## Ti2Mn3Si4 (Cmce)
r2SCAN meta-GGA results
plasma frequency: 2.55 eV
rms Fermi velocity: 2.61 ×10⁵ m/s
resistivity times mean free path: 21.1 ×10⁻¹⁶ Ω m²
lowest plasma frequency: 2.24 eV
highest plasma frequency: 2.80 eV
resistivity times mean free path along best axis: 18.5 ×10⁻¹⁶ Ω m²

## Hf3Co2NiGa3 (P-62m)
r2SCAN meta-GGA results
plasma frequency: 2.75 eV
rms Fermi velocity: 2.90 ×10⁵ m/s
resistivity times mean free path: 21.7 ×10⁻¹⁶ Ω m²
lowest plasma frequency: 1.81 eV
highest plasma frequency: 4.02 eV
resistivity times mean free path along best axis: 11.9 ×10⁻¹⁶ Ω m²

## Ca2Pd4Ga3Si (P-4m2)
r2SCAN meta-GGA results
plasma frequency: 4.56 eV
rms Fermi velocity: 5.28 ×10⁵ m/s
resistivity times mean free path: 13.6 ×10⁻¹⁶ Ω m²
lowest plasma frequency: 3.82 eV
highest plasma frequency: 4.89 eV
resistivity times mean free path along best axis: 11.1 ×10⁻¹⁶ Ω m²

## Ba4SrPd2 (Ima2)
r2SCAN meta-GGA results
plasma frequency: 1.44 eV
rms Fermi velocity: 2.34 ×10⁵ m/s
resistivity times mean free path: 60.3 ×10⁻¹⁶ Ω m²
lowest plasma frequency: 0.97 eV
highest plasma frequency: 1.88 eV
resistivity times mean free path along best axis: 35.6 ×10⁻¹⁶ Ω m²

## YZr2Ru3 (P4/mmm)
r2SCAN meta-GGA results
plasma frequency: 5.14 eV
rms Fermi velocity: 7.77 ×10⁵ m/s
resistivity times mean free path: 15.1 ×10⁻¹⁶ Ω m²
lowest plasma frequency: 5.01 eV
highest plasma frequency: 5.20 eV
resistivity times mean free path along best axis: 14.9 ×10⁻¹⁶ Ω m²

## La2Pd6AuB (C2/m)
r2SCAN meta-GGA results
plasma frequency: 2.79 eV
rms Fermi velocity: 4.62 ×10⁵ m/s
resistivity times mean free path: 30.5 ×10⁻¹⁶ Ω m²
lowest plasma frequency: 2.64 eV
highest plasma frequency: 2.89 eV
resistivity times mean free path along best axis: 28.7 ×10⁻¹⁶ Ω m²

## Sc8Al (I4/mmm)
r2SCAN meta-GGA results
plasma frequency: 1.52 eV
rms Fermi velocity: 1.44 ×10⁵ m/s
resistivity times mean free path: 32.7 ×10⁻¹⁶ Ω m²
lowest plasma frequency: 1.52 eV
highest plasma frequency: 1.53 eV
resistivity times mean free path along best axis: 31.7 ×10⁻¹⁶ Ω m²

## Rh7Sn (Fm-3m)
r2SCAN meta-GGA results
plasma frequency: 6.71 eV
rms Fermi velocity: 5.04 ×10⁵ m/s
resistivity times mean free path: 5.76 ×10⁻¹⁶ Ω m²